First-principles data

Calculations on FeCo2Ni in C2/m, No. 12 ([010] axis strained uniaxially by +1.5%) with DFT (PBE) yield a lattice constant a of 8.285 Å, a lattice constant b of 2.533 Å, a lattice constant c of 4.352 Å, a density of 8.585 g/cm³, a mean distance to the nearest neighbour of 2.492 Å and a shortest distance from Ni to its first shell of neighbours of 2.491 Å.
Calculations on AgCu3Ni2Sn2 in Amm2, No. 38 (at p = 4 GPa) with DFT (PBE) yield a lattice constant a of 4.355 Å, a lattice constant b of 5.634 Å, a lattice constant c of 9.360 Å, a density of 9.447 g/cm³, a mean distance to the nearest neighbour of 2.620 Å and a shortest distance from Cu to its first shell of neighbours of 2.558 Å.
With PBE+D3(BJ), we obtain for rhombohedral SbI3 in R-3, No. 148 (at p = 4 GPa) a lattice constant a of 7.018 Å, a lattice constant c of 19.17 Å, a density of 6.124 g/cm³, a mean distance to the nearest neighbour of 2.970 Å, a shortest distance from I to its first shell of neighbours of 2.970 Å and a longest distance from I to its first shell of neighbours of 2.981 Å. Experimentally, SbI3 (hexagonal, R-3) at ambient pressure has a density of 4.917 g/cm³ (290 K). Experimentally, SbI3 (trigonal (red), AsI3 type, R-3) at ambient pressure has a = 7.485, c = 20.93 Å (298 K, X-ray powder diffraction).
Calculations on PbSiS4 in I-4, No. 82 (at p = 6 GPa) with DFT (PBEsol) yield a lattice constant a of 5.079 Å, a lattice constant c of 9.679 Å, a density of 4.836 g/cm³, a mean distance to the nearest neighbour of 2.175 Å, a shortest distance from Pb to its first shell of neighbours of 2.499 Å and a longest distance from Pb to its first shell of neighbours of 2.499 Å.
With DFT (PBEsol), we obtain for Ga3AlP4 in Amm2, No. 38 ((001)-plane biaxial strain: -1.5%) a lattice constant a of 3.794 Å, a lattice constant b of 7.586 Å, a lattice constant c of 11.04 Å, a density of 3.765 g/cm³, a mean distance to the nearest neighbour of 2.344 Å and a shortest distance from Al to its first shell of neighbours of 2.347 Å.
Calculations on Mn3CoTi2O8 in I212121 with PBE+U yield a lattice constant a of 6.099 Å, a lattice constant b of 8.744 Å and a lattice constant c of 12.52 Å.
Calculations on Ga2Al2Sb3P in P3m1 (+3% biaxial strain in the (0001) plane) with DFT (PBEsol) yield a lattice constant a of 4.332 Å, a lattice constant c of 13.69 Å, a density of 4.401 g/cm³, a mean distance to the nearest neighbour of 2.578 Å, a shortest distance from Al to its first shell of neighbours of 2.567 Å and a longest distance from Al to its first shell of neighbours of 2.688 Å.
With DFT (PBEsol), we obtain for MgZnO2 in Cm, No. 8 ((001)-plane biaxial strain: -3%) a lattice constant a of 11.36 Å, a lattice constant b of 3.172 Å, a lattice constant c of 5.727 Å, a density of 4.392 g/cm³, a mean distance to the nearest neighbour of 1.951 Å and a shortest distance from O to its first shell of neighbours of 1.943 Å.
Calculations on tetragonal VIr ((001)-plane biaxial strain: -0.75%) with DFT (PBEsol) yield a lattice constant a of 2.700 Å, a lattice constant c of 3.681 Å, a density of 15.04 g/cm³, a mean distance to the nearest neighbour of 2.652 Å, a shortest distance from V to its first shell of neighbours of 2.652 Å and a longest distance from V to its first shell of neighbours of 2.700 Å. In experiments on unstrained VIr (tetragonally distorted CsCl type, P4/mmm), a = 2.74, c = 3.68 Å.
With DFT (PBEsol), we obtain for NaPSeTe in P3m1, No. 156 (at p = 1.5 GPa) a lattice constant a of 4.386 Å, a lattice constant c of 7.076 Å, a density of 3.670 g/cm³, a mean distance to the nearest neighbour of 2.533 Å, a shortest distance from Te to its first shell of neighbours of 2.382 Å and a longest distance from Te to its first shell of neighbours of 2.382 Å.
With DFT (PBEsol), we obtain for Ta3NbO10 in Amm2, No. 38 a lattice constant a of 7.143 Å, a lattice constant b of 7.135 Å, a lattice constant c of 9.469 Å, a density of 5.477 g/cm³, a mean distance to the nearest neighbour of 1.866 Å and a shortest distance from Nb to its first shell of neighbours of 1.855 Å.
With PBE+U, we obtain for Na3IrNi2O6 in C2/m a lattice constant a of 5.355 Å, a lattice constant b of 9.277 Å, a lattice constant c of 5.580 Å and a β of the conventional cell of 108.7 °.
With DFT (PBE), we obtain for Ni4GeSi in Pmmn, No. 59 ([010] axis strained uniaxially by -1.6%) a lattice constant a of 3.981 Å, a lattice constant b of 4.962 Å, a lattice constant c of 6.915 Å, a density of 8.156 g/cm³, a mean distance to the nearest neighbour of 2.350 Å and a shortest distance from Ni to its first shell of neighbours of 2.271 Å.
Calculations on K4ZnCSe in R3m, No. 160 ((0001)-plane biaxial strain: -3%) with DFT (PBE) yield a lattice constant a of 5.369 Å, a lattice constant c of 25.70 Å, a density of 2.428 g/cm³, a mean distance to the nearest neighbour of 2.670 Å, a shortest distance from K to its first shell of neighbours of 2.864 Å and a longest distance from K to its first shell of neighbours of 4.046 Å.
Calculations on Si2CGe in P-6m2, No. 187 (at p = 2 GPa) with rev-vdW-DF2 yield a lattice constant a of 3.617 Å, a lattice constant c of 6.626 Å, a density of 3.115 g/cm³, a mean distance to the nearest neighbour of 2.088 Å, a shortest distance from Ge to its first shell of neighbours of 2.088 Å and a longest distance from Ge to its first shell of neighbours of 2.088 Å.
Calculations on W2MoSi6 in C222, No. 21 ((100)-plane biaxial strain: +2.4%) with DFT (PBEsol) yield a lattice constant a of 4.524 Å, a lattice constant b of 8.124 Å, a lattice constant c of 6.752 Å, a density of 8.461 g/cm³, a mean distance to the nearest neighbour of 2.599 Å and a shortest distance from Si to its first shell of neighbours of 2.593 Å.
Calculations on Cu2CoPtAl4 in Cmmm (-1% biaxial strain in the (100) plane) with DFT (PBEsol) yield a lattice constant a of 5.986 Å, a lattice constant b of 11.66 Å, a lattice constant c of 2.935 Å, a density of 7.926 g/cm³, a mean distance to the nearest neighbour of 2.514 Å and a shortest distance from Pt to its first shell of neighbours of 2.608 Å.
With DFT (PBEsol), we obtain for RuWO5 in I4mm, No. 107 a lattice constant a of 5.209 Å, a lattice constant c of 8.643 Å, a density of 5.169 g/cm³, a mean distance to the nearest neighbour of 1.844 Å, a shortest distance from W to its first shell of neighbours of 1.791 Å and a longest distance from W to its first shell of neighbours of 1.862 Å.
Calculations on Pb2ZrTiS6 in Amm2, No. 38 with DFT (PBEsol) yield a lattice constant a of 9.587 Å, a lattice constant b of 6.814 Å, a lattice constant c of 7.288 Å, a density of 5.202 g/cm³ and a mean distance to the nearest neighbour of 2.415 Å.
With DFT (PBEsol), we obtain for L11 PtPd ((0001)-plane biaxial strain: -2%) a lattice constant a of 2.692 Å, a lattice constant c of 13.82 Å, a density of 17.31 g/cm³, a mean distance to the nearest neighbour of 2.692 Å, a shortest distance from Pt to its first shell of neighbours of 2.692 Å and a longest distance from Pt to its first shell of neighbours of 2.779 Å.
Calculations on In5P3As2 in Cm (-1% uniaxial strain along [001]) with r2SCAN meta-GGA yield a lattice constant a of 14.03 Å, a lattice constant b of 4.245 Å, a lattice constant c of 10.27 Å, a density of 5.086 g/cm³, a mean distance to the nearest neighbour of 2.568 Å and a shortest distance from As to its first shell of neighbours of 2.623 Å.
With DFT (PBEsol), we obtain for HfTiVN3 in I4mm, No. 107 ((001)-plane biaxial strain: -2.4%) a lattice constant a of 2.959 Å, a lattice constant c of 13.07 Å, a density of 9.268 g/cm³, a mean distance to the nearest neighbour of 2.049 Å, a shortest distance from Ti to its first shell of neighbours of 2.002 Å and a longest distance from Ti to its first shell of neighbours of 2.325 Å.
With DFT (PBE), we obtain for LaBa2NbO6 in P4/mmm a lattice constant a of 4.392 Å, a lattice constant c of 8.794 Å, a density of 5.896 g/cm³ and a mean distance to the nearest neighbour of 2.288 Å.
With DFT (PBEsol), we obtain for NaCrO2 in C2/m (-4.5% biaxial strain in the (001) plane) a lattice constant a of 4.818 Å, a lattice constant b of 2.846 Å, a lattice constant c of 5.724 Å, a density of 4.735 g/cm³, a mean distance to the nearest neighbour of 2.049 Å and a shortest distance from Cr to its first shell of neighbours of 1.968 Å.